Computed values

1. trigonal Cd8SeTe7 (P3m1, trigonal), point defect P_Se, sublattice concentration 1/4: r2SCAN+D4 (remark: doubtful: it includes the strain energy of another functional's geometry) substitution energy 2.20 eV
2. monoclinic Pb2TeO5 (C2/m, monoclinic): hybrid DFT (HSE06) (remark: doubtful: it includes the strain energy of another functional's geometry) formation energy -1.02 eV/atom
3. rhombohedral HfZr3Se4H8 (R3m, rhombohedral): DFT (PBEsol) formation energy -0.88 eV/atom
4. orthorhombic Cd3Zn2S3Se2 (Imm2, orthorhombic): hybrid DFT (HSE06) formation energy -0.82 eV/atom
5. antifluorite Be2C: hybrid DFT (HSE06) computed band gap 1.92 eV
6. V9Ir (C2/m): r2SCAN+SOC density of states within about 0.2 eV of the Fermi level 1.141 states/eV per atom
7. orthorhombic CuAsSe2 (Pnma, orthorhombic), 2D form, N = 2 layers: HSE06+D3(BJ) electron affinity 4.43 eV
8. orthorhombic TaCo5 (Cmmm, orthorhombic): EAM (force field) (remark: without LO-TO splitting) highest zone-center phonon frequency 292 cm-1
9. SnSi3Ge4 (Pm): r2SCAN+SOC computed widest gap near the Fermi level 0.303 eV, computed gap between filled and empty levels 0.303 eV
10. Ba3FeC4 (P-1): DFT (r2SCAN) net magnetic moment 0.13 μB/atom
11. MgYPd5P2 (P4/mmm): DFT (r2SCAN) lattice constant a 4.086 Å, lattice constant c 8.514 Å
12. tetragonal Au4Si (I-42m, tetragonal), (110) face, thickness t = 15.9 Å: DFT (r2SCAN) mean distance to the nearest neighbour 2.462 Å, distance between the film's outermost nuclei 14.92 Å, shortest distance between two atoms 2.402 Å
13. tetragonal MgTaRh2 (P4/mmm, tetragonal), point defect Hf_Ta, sublattice concentration 1/8: hybrid DFT (HSE06) substitution energy -1.61 eV
14. monoclinic In7AlP7As (Pm, monoclinic), point defect V_P^{0} (site 3 of 7), 32 atoms per supercell, pure elements as reference: MACE-MPA-0 (machine-learned potential) formation energy 2.05 eV
15. orthorhombic MgZrCo (Cmcm, orthorhombic), (001) face, thickness t = 11.9 Å: hybrid DFT (HSE06) work function 3.63 eV
16. cubic PdNiIn2 (Fm-3m, cubic): hybrid DFT (HSE06) density of states within about 0.2 eV of the Fermi level 0.288 states/eV per atom, mean Fermi velocity 12.09 10⁵ m/s